Formula & Symmetry & Method & Result \\
\hline
Ga2GeTe & I-42d & r2SCAN+rVV10 & adhesion energy per unit area on Mg(0001) calculated with r2SCAN+rVV10 1.05 J/m^2; interfacial energy γ with the magnesium (0001) surface calculated using r2SCAN+rVV10 0.38 J/m^2; ratio of work of adhesion to work of cohesion for the interface with Mg(0001) (DFT, r2SCAN+rVV10) 0.743 \\
MgTe0.6875S0.3125/Mg0.3125Zn0.6875Te heterostructure, pseudomorphic on MgTe0.6875S0.3125(110) & - & HSE06 + SOC & electron barrier from MgTe0.6875S0.3125 into Mg0.3125Zn0.6875Te 0.0916 eV; hole barrier from MgTe0.6875S0.3125 into Mg0.3125Zn0.6875Te -0.608 eV; theoretical band gap Eg of MgTe0.6875S0.3125 2.72 eV; theoretical band gap Eg of Mg0.3125Zn0.6875Te 2.20 eV \\
CaS(100)/LaSF(001) heterojunction, fit 2 & - & r2SCAN+rVV10 with HSE06 band edges & hole barrier from CaS into LaSF 1.20 eV; electron barrier from LaSF into CaS 2.24 eV \\
Ti2Se(010) on NbP(101) & - & r2SCAN+rVV10 & work per unit area to separate the interface into two free surfaces 3.99 J/m^2; shortest interfacial contact distance 2.39 Å; ΔΦ (Ti2Se relative to NbP) -1.72 eV \\